Simulation summary

Mn3Ba2Sb2O2 in I4/mmm was studied in r2SCAN, where its enthalpy of formation equals -1.50 eV per atom.
Na2AlO4H4Cl in P4/nmm was studied in r2SCAN, where its enthalpy of formation equals -1.82 eV per atom.
Within r2SCAN, BiScO3 in R3c is found to have an enthalpy of formation of -2.54 eV per atom.
HgAg2GeSe2S2 in C2 was studied in r²SCAN+rVV10, where its enthalpy of formation equals -0.25 eV per atom.
KZnBH4Cl2 in P21/m was studied in r2SCAN, where its enthalpy of formation equals -0.77 eV per atom.
Within r2SCAN, Ba2As2O5 in P21/c is found to have an enthalpy of formation of -2.23 eV per atom.
double perovskite La2LiSbO6 was studied in r2SCAN, where its enthalpy of formation equals -2.87 eV per atom.
Within r²SCAN+rVV10, HgIn6Te4 in P-1 is found to have an enthalpy of formation of -0.23 eV per atom.
Within r²SCAN+U, K2MnF5·H2O in P21/m is found to have an enthalpy of formation of -2.49 eV per atom.
Within r²SCAN+U, Ba2NiP2O8 in P21/c is found to have an enthalpy of formation of -2.83 eV per atom.
Al4RaS7 in Pmn21 was studied in r2SCAN, where its enthalpy of formation equals -1.53 eV per atom.
Within r2SCAN, Ba4B2ON4 in Cmce is found to have an enthalpy of formation of -1.50 eV per atom.
IrSrBa3O6 in R-3c was studied in r2SCAN, where its enthalpy of formation equals -2.45 eV per atom.
Experimentally, V2N (P-31m) has a formation enthalpy of -264.5 kJ/mol (298 K). Within r2SCAN, beta-V2N in P-31m is found to have an enthalpy of formation of -1.09 eV per atom.
Within r²SCAN+U, double perovskite MoErSr2O6 is found to have an enthalpy of formation of -3.11 eV per atom.
Within r²SCAN+rVV10, Ba2Sb2O2Se3 in C2/m is found to have an enthalpy of formation of -1.71 eV per atom.